First-principles data

compound & symmetry & case & theory & remark & result \\
\hline
amorphous Si3N4 with surface densities of 4.3 NH2 and 4.3 NH per nm² & - & reaction N-H* + Ru(PhEt)(Et-chd) → N-Ru(Et-chd)(PhEt·H)* (Ru(PhEt)(Et-chd) = (1-ethyl-1,4-cyclohexadiene)(ethylbenzene)ruthenium) at a full inhibitor layer of butanal (bound by butanal → C4H8O*; 0.9 per nm²), 1.16 nm² supercell, gas pressure 10 Pa & transition-state theory on optB88-vdW//r2SCAN+rVV10 & not checked against measurements; an unconfirmed saddle; its edge-sharing tetrahedra may be unusually reactive; one patch of a glass that a learned potential made; the slab has a lower form; with estimated vibrations & lg(k/s⁻¹) for the reaction starting from the adsorbed state, 250 °C -5.7 \\
monoclinic HfO2 & P21/c & Sn on Hf's site, in its lowest form at each charge & HSEsol & not checked against measurements & relaxation volume in charge state 0 0.0 Å^3; slope of the defect formation energy versus biaxial strain in the (001) plane (tensile positive) for charge state 0 28 meV/%; dE_f/dε (uniaxial stress ∥ [100], tensile ε > 0, q = 0) 1 meV/% \\
InGaZnO4 in a low-density amorphous state at 5.53 g/cm³ & - & Ga atom (bonded to 4 O; 3.30 Å from the defect) at an O vacancy (charge +2; the missing O was bonded to 2 In, 1 Ga and 1 Zn; nearest metals Zn at 2.2 Å, In at 2.5 Å, In at 2.6 Å, Ga at 3.0 Å and Ga at 3.3 Å) & HSE06 on r2SCAN geometries & such values missed their lab check; a learned potential made the glass; includes a lasting rearrangement of the glass & ⁷¹Ga QCC (C_Q) -31.0 MHz \\
gaseous SiMe3(OAc)⁻ & - & doublet, anion of: (acetato)trimethylsilane & ωB97X-D3(BJ) & the ion is at best metastable & minimum Si–C distance between central atom and ligand 1.899 angstrom; longest center-to-ligand Si–C distance 1.940 angstrom; minimum Si–O distance between central atom and ligand 1.736 angstrom; longest center-to-ligand Si–O distance 1.969 angstrom; C-Si-C bond angle (min.) 98 degrees; maximum C-Si-C angle 113 degrees \\
free-standing 2H-MoTe2 monolayer with O at the Te site & - & - & rev-vdW-DF2 & not checked against measurements & neutral defect formation energy referenced to O2 gas and solid Te -1.95 eV \\
polar orthorhombic (Pca21) Hf0.5Zr0.5O2 with Ti on 9.38% of the cation sites & - & stress-free, one quasi-random Zr15Hf14Ti3O64 cell & HSE06 & not checked against measurements & theoretical E_g (counting any defect levels) 4.85 eV \\
anatase TiO2 & - & (101) film at +2% biaxial strain, space group C2/m & r2SCAN+rVV10 & not checked against measurements & average bond length at the Ti sites 1.955 angstrom; minimum first-shell bond length R_min of Ti 1.915 angstrom; ECoN(Ti) 5.9; max. Ti displacement from ideal site 0.04 angstrom; max. O displacement from ideal site 0.03 angstrom \\
cyclo-C(CHC)CH(O)CHCHCHCH_ads at the Ru(10-15) surface & - & - & optB88-vdW//rev-vdW-DF2 & the same calculation in rev-vdW-DF2 missed its lab check & formation energy taking CH4(g), H2O(g) and H2(g) as reference states 6.37 eV \\
diamond cubic Si & Fd-3m & tellurium-indium pair (Te(Si)–In(Si)), charge +1, atom: In with 3 Si at 2.49 Å and 1 Te at 2.85 Å, part of the defect & HSE06 ΔSCF on r2SCAN geometries & such values missed their lab check, which had only other elements; one k-point can split like atoms by about 0.3 eV & In 3d core-level shift with respect to In_Si in the -1 charge state 1.18 eV \\
the gas-phase ion-pair formation e⁻ + Ru(OH)4 → Ru(OH)3⁺ + OH⁻ + e⁻ & - & - & ωB97M-V//ωB97X-D3(BJ) & not checked against measurements & thermodynamic energy threshold E_thr at 0 K 9.70 eV \\
HfSiO4 (amorphous) & - & one triplet O2 molecule, static geometry at the minimum-energy site of one simulation cell, centre 3.1 Å from the closest atom of the guest-free glass, closest contact O···Hf = 2.78 Å & r2SCAN+rVV10 & a learned potential made the glass; bonds of the glass change; the search can miss sites where the gas takes an electron or reacts & maximum guest harmonic frequency in the frozen-host approximation 1620 cm^-1; harmonic vibrational frequency of the guest's 2nd highest mode with the glass atoms frozen 140 cm^-1; rigid-host harmonic frequency ω of guest mode 3 (in descending order of frequency) 90 cm^-1; 4th largest harmonic wavenumber of the guest species with the host immobilized 90 cm^-1; 5th largest harmonic wavenumber of the guest species with the host immobilized 60 cm^-1; 6th largest harmonic wavenumber of the guest species with the host immobilized 40 cm^-1 \\
dissociative electron attachment to gas-phase CHF2CF2 yielding CHF2CF⁻ + F & - & parent molecule: 1,1,2,2-tetrafluoroethyl radical & CCSD(T)//ωB97X-D3(BJ) & not checked against measurements & thermodynamic energy threshold E_thr at 0 K 3.25 eV \\
cerium-doped HfO2 in the polar Pca2_1 phase, Ce on 18.8% of cation sites & - & σ = 0, one Hf26Ce6O64 SQS supercell, coherent polarization reversal with polar/spacer layer exchange & r2SCAN+rVV10 & not checked against measurements & energy offset of the reversed-polarization state from the starting state, without dopant migration 1.0 meV per formula unit; spontaneous polarization P_s (half the switched charge along c) 45.9 μC/cm2 \\
wurtzite Al0.75Sc0.25N:O with 6.25% anion-site substitution and 2.08% of cation sites vacant for charge compensation & - & (0001) film, +3% epitaxial strain, one Al35Sc12N45O3 SQS supercell & r2SCAN & not checked against measurements & lattice constant a 3.322 angstrom; lattice constant c 4.857 angstrom \\
alpha-AlF3 & R-3c & Si on Al's site & r2SCAN with HSE06 band edges & this method missed its lab check & upper limit of the stable charge-state range 1 e; lowest thermodynamically stable charge state -1 e \\
gaseous Ti(MeCp)(OEt)3 & - & - & PBE0-D3(BJ) & - & permanent dipole moment 0.66 D; highest occupied molecular orbital (HOMO) energy -6.70 eV; theoretical frontier orbital energy gap 6.06 eV; ZPE correction to the electronic energy 848.8 kJ/mol; absolute entropy at 298 K (standard state) 616 J/(mol K); wavenumber of the strongest IR-active mode in the harmonic approximation 1179 cm^-1 \\
Zn-Ta co-doped wurtzite AlN with 8.33% Zn and 4.17% Ta on the cation sites & - & σ = 0, monodomain, single SQS configuration, Al42Zn4Ta2N48 & r2SCAN & not checked against measurements & e33 1.52 C/m2; e31 -0.55 C/m2; e15 -0.29 C/m2; effective e31 of a clamped film -1.04 C/m2 \\
α-cristobalite SiO2(101) with OSiMe3 and OH coverages of 2.4 and 2.4 nm⁻² & - & Cl atom (bonded to C of the surface; accepting an H bond from O) of reacted ClF3 (split into CH3Cl (with CH3 from the slab, with no bond to the surface), CH3F (with CH3 from the slab, with no bond to the surface) and 2 × F (on Si)), coverage 0.61 × 10¹⁴ cm⁻² & r2SCAN ΔSCF on r2SCAN+rVV10 geometries & not checked against measurements; one of several forms of this termination; other products may be lower & Cl 2p3/2 binding energy shift relative to Cl bonded to 3 F in gas-phase ClF3 -7.93 eV; Cl 2p3/2 initial-state shift vs. Cl bound to 3 F in ClF3(g) -6.63 eV; electronic relaxation part of the chlorine 2p3/2 XPS shift, referenced to Cl attached to 3 F in ClF3 vapour -1.30 eV \\
amorphous indium gallium zinc oxide (In:Ga:Zn = 1:1:4 in atomic ratio) with interstitial oxygen & - & mean over sites, E_F = E_CBM, vs. ½O2 & HSE06 & a learned potential made the glass; not checked against measurements, and a related check on crystals missed & E_form, charge state 0 0.94 eV; E_form, charge state -2 -1.14 eV \\
clean Ge(001)-(2×1) with a top layer of P & - & reaction 2 P (top layer) → P2(g) + a dimer vacancy (desorption of a group V dimer) at the two atoms of one dimer (bare P and bare P), cell cross-section 2.56 nm² parallel to the surface & HSE06-D3(BJ)//r2SCAN+rVV10 & not checked against measurements; for the first to leave a perfect terrace & ΔE_rxn (separated products) 4.93 eV \\
AlRh & Pm-3m & interstitial nitrogen (N(i)), alternative low-energy configuration, N coordinated to 2 Al and 4 Rh, 1.49 Å from the closest Al site of the defect-free lattice & r2SCAN & - & QTAIM atomic charge q(N) -1.72 e; V_Bader(N) 10.2 Å^3 \\
zincblende BP & F-43m & interstitial tungsten (W(i)) & HSE06 & a lower state may be missing; a charge may not be stable; this method missed its lab check & upper limit of the stable charge-state range 2 e \\
amorphous Al2O3 film on amorphous InGaZnO4 & - & Al atom (bonded to 3 O at 1.74 to 1.80 Å and 1 N at 1.78 Å; bonded to the added N; 0.5 Å into the amorphous Al2O3 from the interface) at an O vacancy with added N (charge -1; 0.1 Å into the amorphous InGaZnO4 from the interface) in a stack & HSE06 ΔSCF & atoms' shifts narrowly missed their lab check; one small model of the interface; includes a wider rearrangement of the stack; the frozen core made Al's shifts 12% off in test molecules & change in the same atom's Al 2p binding energy on introducing the defect -0.73 eV \\
reaction C2H2(a) → CHC(a) + H(a) on PtSi(011), Si termination, b < a < c axis convention & - & - & RPBE//rev-vdW-DF2 & not checked against measurements & reaction energy at infinite separation of the adsorbed species 0.55 eV \\